First-principles data

* CoBe12 [I4/mmm, No. 139]: r2SCAN meta-GGA average volume per atom 8 Å3/atom
* Rb2DyErSe4 [P2/m, No. 10]: r2SCAN+rVV10 (remark: 4f levels left out) formation energy relative to the convex hull 0.0 meV/atom, density 5.71 g/cc